Calculated properties

formula  symmetry  theory  result
24R-silicon carbide  R3m, rhombohedral  r2SCAN  average Si vibrational frequency ω_av 470 cm-1; average C vibrational frequency ω_av 735 cm-1
Cs2SnI6  Fm-3m  r²SCAN+rVV10  average Cs vibrational frequency ω_av 43 cm-1; average Sn vibrational frequency ω_av 127 cm-1; average I vibrational frequency ω_av 68 cm-1
cubic RhBiSe  P213, cubic  r2SCAN  average Bi vibrational frequency ω_av 109 cm-1; average Rh vibrational frequency ω_av 171 cm-1; average Se vibrational frequency ω_av 172 cm-1
La4O4Se3  Amm2  r2SCAN  average La vibrational frequency ω_av 134 cm-1; average O vibrational frequency ω_av 354 cm-1; average Se vibrational frequency ω_av 124 cm-1
Ti2Pd2InSb  I-42d  r2SCAN  average Ti vibrational frequency ω_av 207 cm-1; average Pd vibrational frequency ω_av 152 cm-1; average In vibrational frequency ω_av 138 cm-1; average Sb vibrational frequency ω_av 143 cm-1
Cs2CuNbSe4  Fddd  r²SCAN+rVV10  average Cs vibrational frequency ω_av 56 cm-1; average Cu vibrational frequency ω_av 133 cm-1; average Nb vibrational frequency ω_av 227 cm-1; average Se vibrational frequency ω_av 135 cm-1
hexagonal ordered BaTe0.5S0.5  P63/mmc, hexagonal  r²SCAN+rVV10  average Ba vibrational frequency ω_av 84 cm-1; average Te vibrational frequency ω_av 85 cm-1; average S vibrational frequency ω_av 165 cm-1
trigonal IrScSrO6  P312, trigonal  r2SCAN  average Sr vibrational frequency ω_av 119 cm-1; average Sc vibrational frequency ω_av 237 cm-1; average Ir vibrational frequency ω_av 191 cm-1; average O vibrational frequency ω_av 417 cm-1
hexagonal MgBa3Sb2O9  P63/mmc, hexagonal  r2SCAN  average Ba vibrational frequency ω_av 99 cm-1; average Mg vibrational frequency ω_av 300 cm-1; average Sb vibrational frequency ω_av 244 cm-1; average O vibrational frequency ω_av 401 cm-1
rhombohedral Sr3ScB3O9  R-3, rhombohedral  r2SCAN  average Sr vibrational frequency ω_av 136 cm-1; average Sc vibrational frequency ω_av 290 cm-1; average B vibrational frequency ω_av 899 cm-1; average O vibrational frequency ω_av 467 cm-1
triclinic HfBaSe3  P-1, triclinic  r²SCAN+rVV10  average phonon frequency 113 cm-1; θ_D (from mean phonon frequency) 217 K; largest phonon band gap 0 cm-1; ZPE 21.1 meV per atom; mass-specific isochoric heat capacity at 298 K 0.219 J g⁻¹ K⁻¹
monoclinic TaLaCa2O6  Pc, monoclinic  r2SCAN  average Ca vibrational frequency ω_av 226 cm-1; average La vibrational frequency ω_av 129 cm-1; average Ta vibrational frequency ω_av 175 cm-1; average O vibrational frequency ω_av 397 cm-1
KHo2CuSe4  Cmcm  r²SCAN+rVV10  average K vibrational frequency ω_av 126 cm-1; average Ho vibrational frequency ω_av 101 cm-1; average Cu vibrational frequency ω_av 121 cm-1; average Se vibrational frequency ω_av 144 cm-1
trigonal Ti3FeS6  P-31c, trigonal  r2SCAN  average phonon frequency 223 cm-1; θ_D (from mean phonon frequency) 428 K; largest phonon band gap 0 cm-1; ZPE 41.5 meV per atom; mass-specific isochoric heat capacity at 298 K 0.571 J g⁻¹ K⁻¹
monoclinic AlCa2SbO6  P21/c, monoclinic  r2SCAN  average Ca vibrational frequency ω_av 220 cm-1; average Al vibrational frequency ω_av 389 cm-1; average Sb vibrational frequency ω_av 257 cm-1; average O vibrational frequency ω_av 448 cm-1
triclinic ordered AgCd0.5Zn1.5GaS4  P1, triclinic  r2SCAN  average Ag vibrational frequency ω_av 73 cm-1; average Cd vibrational frequency ω_av 100 cm-1; average Zn vibrational frequency ω_av 143 cm-1; average Ga vibrational frequency ω_av 184 cm-1; average S vibrational frequency ω_av 266 cm-1
orthorhombic MgSrBaAs2  Cmc21, orthorhombic  r²SCAN+rVV10  average Ba vibrational frequency ω_av 91 cm-1; average Sr vibrational frequency ω_av 106 cm-1; average Mg vibrational frequency ω_av 221 cm-1; average As vibrational frequency ω_av 132 cm-1
hexagonal PtYAs  P63/mmc, hexagonal  r2SCAN  average Y vibrational frequency ω_av 124 cm-1; average Pt vibrational frequency ω_av 91 cm-1; average As vibrational frequency ω_av 176 cm-1
CoSbAsO6  P-31c  r²SCAN+U  average Co vibrational frequency ω_av 176 cm-1; average Sb vibrational frequency ω_av 242 cm-1; average As vibrational frequency ω_av 315 cm-1; average O vibrational frequency ω_av 502 cm-1
RbEuO2  R-3m  r2SCAN  average Rb vibrational frequency ω_av 92 cm-1; average Eu vibrational frequency ω_av 135 cm-1; average O vibrational frequency ω_av 307 cm-1
hexagonal GdCsS2  P63/mmc, hexagonal  r²SCAN+rVV10  average Cs vibrational frequency ω_av 67 cm-1; average Gd vibrational frequency ω_av 108 cm-1; average S vibrational frequency ω_av 212 cm-1
orthorhombic YBO2Se  Cmc21, orthorhombic  r2SCAN  average Y vibrational frequency ω_av 156 cm-1; average B vibrational frequency ω_av 927 cm-1; average O vibrational frequency ω_av 533 cm-1; average Se vibrational frequency ω_av 132 cm-1
orthorhombic SnFeAg2Se4  Pmn21, orthorhombic  r²SCAN+rVV10  average Ag vibrational frequency ω_av 75 cm-1; average Fe vibrational frequency ω_av 176 cm-1; average Sn vibrational frequency ω_av 134 cm-1; average Se vibrational frequency ω_av 143 cm-1
spinel MgY2S4  Fd-3m, cubic  r2SCAN  average Y vibrational frequency ω_av 149 cm-1; average Mg vibrational frequency ω_av 229 cm-1; average S vibrational frequency ω_av 229 cm-1